First-principles data

Within r2SCAN+rVV10, a free-standing (100) film of 6 cation layers cut from monoclinic (P21/c) HfO2 (with 1 × (O added as a peroxide) on each face per 27 Å² cell) (remark: not checked against measurements) is found to have an average bond length of 2-fold coordinated O at the surface with the higher vacuum level of 1.95 Å, an avg. O Bader charge (bound to 2 cations, higher-E_vac face) of -1.17 e, an average bond length of 4-fold coordinated O at the surface with the higher vacuum level of 2.21 Å, an avg. O Bader charge (bound to 4 cations, higher-E_vac face) of -1.36 e, a mean bond length of peroxide O bound to 1 cation (at the face with the higher vacuum level) of 1.97 Å and a mean Bader charge of peroxide O bound to 1 cation (at the face with the higher vacuum level) of -0.55 e.